formula & symmetry & theory & mean longitudinal polar phonon [meV] \\
\hline
cubic Ca2Sn & Fm-3m & r2SCAN meta-GGA & 23 \\